Nb3Ru5B2 [P4/mbm], r2SCAN structure; r2SCAN+SOC + Boltzmann transport with a constant mean free path (remark: the same calculation in r2SCAN missed its lab check; so anisotropic that a polycrystal's value can lie far from the mean); apparent carrier concentration from the magnitude of the mean Hall coefficient at 295 K: 0.218 ×10²² cm⁻³